DFT-PBEsol gives the Ti_Y defect (site 1 of 2) in monoclinic Y₆GaTe₅ (C2/m) (1 in 18) a substitution energy of 2.1 eV.

SevenNet-0 (machine-learned potential) predicts that the P_S defect (site 2 of 3) in trigonal In₆TeS₃Se₂ (P3m1) (1 in 9) (remark: doubtful: it includes the strain energy of another functional's geometry) has a substitution energy of 1.3 eV.

r2SCAN+SOC predicts that the Cl_S defect in orthorhombic ordered Cd₀.₂₅Hg₀.₇₅S₀.₂₅Te₀.₇₅ (Amm2) (1 in 4) (remark: doubtful: it includes the strain energy of another functional's geometry) has a substitution energy of -0.1 eV.

hybrid DFT (HSE06) gives the Bi_Sb defect (site 4 of 4) in orthorhombic Ga₅AlAs₂Sb₄ (Pmm2) (1 in 8) (remark: doubtful: it includes the strain energy of another functional's geometry) a substitution energy of 0.5 eV.

hybrid DFT (HSE06) predicts that the N_S defect (site 4 of 8) in triclinic Ta₂WSnS₈ (P1) (1 in 16) (remark: doubtful: it includes the strain energy of another functional's geometry) has a substitution energy of 0.6 eV.

MACE-MPA-0 (machine-learned potential) predicts that the Li_Cu defect in tetragonal Rh₃Cu (I4/mmm) (1 in 8) has a substitution energy of -0.5 eV.

optPBE-vdW gives the O_C defect in trigonal CV₂ (P3̄m1) (1 in 9) (remark: doubtful: it includes the strain energy of another functional's geometry) a substitution energy of -2.7 eV.

DFT-PBEsol gives the Ga_Si defect (next to 1 Ge, 4 Si and 5 W) in tetragonal WGeSi (P4mm) (1 in 16) a substitution energy of 0.5 eV.

optB88-vdW predicts that the As_Al defect (3-fold site) in orthorhombic NiAl₃ (nickel trialuminide) (Pnma) (1 in 24) (remark: doubtful: it includes the strain energy of another functional's geometry) has a substitution energy of 0.9 eV.

SevenNet-0 (machine-learned potential) gives the In_Ga defect in hexagonal LaPdGa (P6̄m2) (1 in 12) (remark: doubtful: it relaxed to a cell whose proportions differ from the given one's by over 8%) a substitution energy of 0.3 eV.

hybrid DFT (HSE06) gives the Hg_In defect in trigonal Mg₃La₃AuIn₂ (P31m) (1 in 12) a substitution energy of 0.2 eV.

PET-MAD-S 1.6 (machine-learned potential) gives the Sr_Ba defect in tetragonal BaCuSn (P4/nmm) (1 in 8) a substitution energy of 0.0 eV.

DFT-PBEsol gives the Al_In defect in D019 Ni₃In (1 in 6) a substitution energy of -1.1 eV.

DFT (LDA) gives the As_Ge defect (site 5 of 8) in rhombohedral ordered Sn₀.₁₈₇₅Si₀.₃₁₂₅Ge₀.₅ (R3m) (1 in 24) (remark: doubtful: it includes the strain energy of another functional's geometry) a substitution energy of 0.5 eV.

hybrid DFT (HSE06) predicts that Be substituting for Pt in L12 TiPt3 (Pm-3m) (1 in 24) has a substitution energy of 1.3 eV.

hybrid DFT (HSE06) predicts that the Pt_In defect in face-centered tetragonal indium (1 in 32) has a substitution energy of -0.7 eV.

r2SCAN+rVV10 predicts that vanadium at the molybdenum position in double perovskite SFMO (I4/m) (1 in 4) (remark: doubtful: it includes the strain energy of another functional's geometry) has a substitution energy of -1.5 eV.

TM gives the La_Th defect in C15 Mg₂Th (1 in 8) (remark: doubtful: it includes the strain energy of another functional's geometry) a substitution energy of -0.3 eV.

vdW-DF3-opt1 gives Cu substituting for Ag (site 1 of 3) in Y3Ag4InS8 (C2/m) (1 in 8) (remark: doubtful) a substitution energy of 0.1 eV.

hybrid DFT (HSE06) predicts that W substituting for Mg in Mg2C3 (C2/m) (1 in 16) has a substitution energy of 3.0 eV.

r2SCAN+D4 gives the Br_Se defect (site 4 of 4) in monoclinic MgCd₂SSe₂ (Cm) (1 in 12) (remark: doubtful: it includes the strain energy of another functional's geometry) a substitution energy of 1.1 eV.

r2SCAN+D3(BJ) predicts that the Ir_Sb defect (5-fold site) in monoclinic Sb₂AsS₂ (C2/m) (1 in 12) has a substitution energy of 0.7 eV.

DFT (LDA) gives the Ge_As defect in rhombohedral KLi₂As (R3̄m) (1 in 16) (remark: doubtful: it includes the strain energy of another functional's geometry) a substitution energy of 2.2 eV.

GAM gives S substituting for As (site 3 of 5) in In3Al3PAs5 (Pm) (1 in 10) (remark: doubtful: it includes the strain energy of another functional's geometry) a substitution energy of 0.0 eV.